First-principles data

Task: estimate the r2SCAN+rVV10 result for Th₂TlC₂Te₂ in C2/m.
Answer: density 8.65 g/cm³, energy above competing phases 30 meV/atom, cohesive energy 5.90 eV/atom and states at Fermi level 0.22 per eV per atom

Task: estimate the r²SCAN result for YbRhGe in Pnma.
Answer: density 10.49 g/cm³, energy above competing phases -10 meV/atom, cohesive energy 4.70 eV/atom and states at Fermi level 1.06 per eV per atom

Task: estimate the r²SCAN result for Ir₂PdPt₂ in I4/mmm.
Answer: density 19.81 g/cm³, cohesive energy 5.95 eV/atom and states at Fermi level 1.033 per eV per atom

Q: What does r²SCAN give for TiW4As4 in I4/m?
A: The density is 11.82 g/cm³, the energy above competing phases is 70 meV/atom, the cohesive energy is 5.56 eV/atom and the states at Fermi level is 0.42 per eV per atom.

Task: estimate the r2SCAN+rVV10 result for PbThOS₂ in P4/nmm.
Answer: density 8.21 g/cm³, energy above competing phases 50 meV/atom and cohesive energy 5.92 eV/atom

Task: estimate the r²SCAN result for YAl3C3 in P-31m.
Answer: density 3.67 g/cm³ and cohesive energy 5.67 eV/atom

Q: What does GGA-PBE give for CeAs in Fm3̄m?
A: The density is 6.65 g/cm³, the energy above competing phases is -199 meV/atom, the cohesive energy is 5.10 eV/atom and the states at Fermi level is 1.98 per eV per atom.
Measurements on it find a cohesive energy of 247 kcal/mol (six-coordinate structure).

Task: estimate the r²SCAN result for Lu₂Os₂I in P6̄m2.
Answer: density 10.97 g/cm³, cohesive energy 5.78 eV/atom and states at Fermi level 0.75 per eV per atom

Q: What does r²SCAN give for LiPtIn₂ in Fm3̄m?
A: The density is 10.24 g/cm³, the cohesive energy is 3.61 eV/atom and the states at Fermi level is 0.23 per eV per atom.

Task: estimate the r²SCAN result for Ca4Cu3Si3 in P21/m.
Answer: density 3.32 g/cm³, energy above competing phases 10 meV/atom, cohesive energy 3.82 eV/atom and states at Fermi level 0.29 per eV per atom

Q: What does r²SCAN give for La2Au in Pnma?
A: The density is 8.59 g/cm³, the energy above competing phases is -13 meV/atom, the cohesive energy is 4.39 eV/atom and the states at Fermi level is 0.89 per eV per atom.

Q: What does r²SCAN give for NaPa9 in C2/m?
A: The density is 13.90 g/cm³, the energy above competing phases is 54 meV/atom, the cohesive energy is 5.79 eV/atom and the states at Fermi level is 1.99 per eV per atom.